{"formula": "CdMg3Te4", "sg": "P-43m", "case": "Cu_Mg defect, ordered alloy", "xc": "DD-RSH-CAM", "remark": "this charge state isn't settled", "d_NN(Cu–Te) at q = +1 [Å]": 2.66, "displacement of Cu from the lattice site in charge state +1 [Å]": 0.08, "d_NN(Cu–Te) at q = 0 [Å]": 2.69, "displacement of Cu from the lattice site in charge state 0 [Å]": 0.00, "d_NN(Cu–Te) at q = -1 [Å]": 2.66, "displacement of Cu from the lattice site in charge state -1 [Å]": 0.01}